Simulation summary

At the rev-vdW-DF2 level, the band of the antisymmetric N-H stretch of weakly hydrogen-bonded NH2 bonded to Si (one mode per cell) at the reacting site after the step N-H* + Si(nPr)(OMe)3 → N-Si(nPr)(OMe)2* + MeOH on β-Si3N4(0001) with 6.0 NH2 and 6.0 NH per nm² (1.5 nm² cell) (remark: the product may have lower forms) shows a mean length of the stretching bonds of 1.021 Å.
At the r2SCAN+rVV10 level, the band of the Si-O stretch of OH bonded to Si (mixed with the motion of the slab's own bonds; bend of OH bonded to Si; one mode per cell) at the reacting site before the step O-Hf(C5H5)(NMe2)(OH)* + H2O → O-Hf(C5H5)(OH)2* + HNMe2 (earlier: HfCp(NMe2)3 binds at O-H and loses NMe2 as HNMe2, then H2O replaces the grafted group's NMe2 with OH, releasing HNMe2) on α-cristobalite SiO2(101) with 4.9 single silanols per nm² (1.6 nm² cell) shows a mean length of the stretching bonds of 1.630 Å, a Cartesian force constant between the bond's two atoms (along the bond) of 26.0 eV/Å² and a share of the named motion in the band of 61 %.
According to PBEsol, the band of the C-C stretch of CH3 bonded to C (mixed with the rock of CH2 bonded to C and Ru; the higher in wavenumber of 2 such; one mode per cell) at the reacting site after the step Ru(dmbd)(CO)3 → Ru(dmbd)(CO)2* + CO* (dmbd = 2,3-dimethylbutadiene) on pristine Mo(110) slab (computational cell 1.1 nm² in area) (remark: the product may have lower forms) has a mean length of the stretching bonds of 1.495 Å.
At the rev-vdW-DF2 level, the band of the Ga-O stretch of O bonded to Ga, In and Zn (mixed with the Zn-O stretch of O bonded to two Ga and two Zn; one mode per cell) at the reacting site after the step O-H* + ZnEt2 → O-ZnEt* + C2H6 on amorphous InGaZnO$_{4}$ surface carrying 6.9 × 10¹⁴ OH/cm² (computational cell 1.2 nm² in area) (remark: one small patch, and a learned potential made the glass; the product may have lower forms) shows a mean length of the stretching bonds of 1.914 Å.
At the r2SCAN+rVV10 level, the band of the Si-O stretch of O bonded to two Al and Si (one mode per cell) at the reacting site after the step O-H* + Si(nPr)Cl3 → O-Si(nPr)Cl2* + HCl on hydroxylated α-Al$_{2}$O$_{3}$(0001) slab bearing 15.3 bridging OH per square nanometer of surface (computational cell 1.4 nm² in area) (remark: the product may have lower forms) shows a mean length of the stretching bonds of 1.611 Å, a Cartesian force constant between the bond's two atoms (along the bond) of 28.6 eV/Å² and a share of the named motion in the band of 77 %.
According to PBEsol, the band of the symmetric Ge-F stretch of F bonded to two Ge (6 modes per cell) on fluorinated rutile GeO2(110), with 5.6 terminal F and 5.6 bridging F per nm² (computational cell 1.1 nm² in area) has a mean length of the stretching bonds of 1.929 Å.
At the PBEsol level, the band of the Hf-O stretch of O bonded to Hf and three Mg (mixed with the Mg-O stretch of O bonded to Hf and three Mg; one mode per cell) at the reacting site after the step O-H* + Hf(NMe2)4 → O-Hf(NMe2)3* + HNMe2 on MgO(111) hydroxylated to 13.1 bridging OH per nm² (computational cell 0.9 nm² in area) (remark: the product may have lower forms) shows a mean length of the stretching bonds of 1.992 Å.
At the r2SCAN+rVV10 level, the band of the O-H stretch of hydrogen-bonded OH bonded to Hf (one mode per cell) at the reacting site before the step O-H* + HfCl4 → O-HfCl3* + HCl on amorphous HfO$_{2}$ surface carrying 6.7 × 10¹⁴ OH/cm² (computational cell 1.2 nm² in area) (remark: one small patch, and a learned potential made the glass) shows a mean length of the stretching bonds of 0.970 Å, a Cartesian force constant between the bond's two atoms (along the bond) of 45.8 eV/Å² and a hydrogen-bond length from H to O of 2.19 Å.
At the r2SCAN+rVV10 level, the band of the antisymmetric C-H stretch of CH3 bonded to N (the highest in wavenumber of 3 such; 3 modes per cell) at the reacting site after the step Si-H* + Hf(NMe2)4 → Si-Hf(NMe2)3* + HNMe2 on (0001) face of 4H-SiC with each surface silicon capped by a single hydrogen atom (computational cell 1.0 nm² in area) (remark: the product may have lower forms) shows a mean length of the stretching bonds of 1.091 Å and a Cartesian force constant between the bond's two atoms (along the bond) of 30.1 eV/Å².
According to r2SCAN+rVV10, the band of the antisymmetric C-H stretch of CH3 bonded to Pt (4 modes per cell) at the reacting site after the step Pt(MeCp)Me3 → Pt(MeCp)Me2* + Me* on pristine Ir(111) slab (computational cell 1.0 nm² in area) (remark: other bonds also changed, which the equation doesn't show; the product may have lower forms) has a mean length of the stretching bonds of 1.092 Å and a Cartesian force constant between the bond's two atoms (along the bond) of 30.5 eV/Å².
At the rev-vdW-DF2 level, the band of the Al-N stretch of NH bonded to Al and Hf (one mode per cell) at the reacting site after the step N-H* + Hf(NMe2)4 → N-Hf(NMe2)3* + HNMe2 on saturated AlN(10$\bar{1}$0) with one Al–NH$_{2}$ bond per topmost Al and one N–H bond per topmost N (computational cell 0.9 nm² in area) (remark: the product may have lower forms) shows a mean length of the stretching bonds of 1.824 Å.
According to r2SCAN+rVV10, the band of the Hf-O stretch of O bonded to Hf and Si (mixed with the motion of the slab's own bonds; one mode per cell) at the reacting site after the step O-H* + HfCl4 → O-HfCl3* + HCl on OH–Si(111) with one OH on every atop site (computational cell 1.2 nm² in area) (remark: an idealized termination; the product may have lower forms) has a mean length of the stretching bonds of 1.957 Å, a Cartesian force constant between the bond's two atoms (along the bond) of 15.2 eV/Å² and a share of the named motion in the band of 38 %.
At the rev-vdW-DF2 level, the band of the O-H stretch of weakly hydrogen-bonded OH bonded to Ga (one mode per cell) at the reacting site after the step H2O(g) → OH* + H* (at two bonded surface atoms (bare Ga and bare N)) on clean GaN(10$\bar{1}$0) slab (computational cell 1.3 nm² in area) (remark: the product may have lower forms) shows a mean length of the stretching bonds of 0.977 Å.
According to PBEsol, the band of the C-H stretch of CH2 bonded to C and N (the higher in wavenumber of 2 such; one mode per cell) at the reacting site after the step Hf(NEtMe)4 → Hf(NEtMe)3* + NEtMe* on clean Ge(100)-p(2×2) with buckled dimers (computational cell 1.3 nm² in area) (remark: another conformer than in r2SCAN+rVV10; the product may have lower forms) has a mean length of the stretching bonds of 1.109 Å.
According to rev-vdW-DF2, the band of the Hf-Cl stretch of Cl bonded to Hf (one mode per cell) at the reacting site after the step HfCl4 → HfCl3* + Cl* on θ_O = 0.5 ML on W(110), threefold hollow sites, (2×1) (computational cell 1.1 nm² in area) (remark: the product may have lower forms) has a mean length of the stretching bonds of 2.338 Å.
At the r2SCAN+rVV10 level, the band of the antisymmetric Ti-Cl stretch of Cl bonded to Ru and Ti (one mode per cell) at the reacting site after the step TiCl4 → TiCl3* + Cl* on bare Ru(0001) (1.0 nm² cell) (remark: the product may have lower forms) shows a mean length of the stretching bonds of 2.329 Å and a Cartesian force constant between the bond's two atoms (along the bond) of 7.2 eV/Å².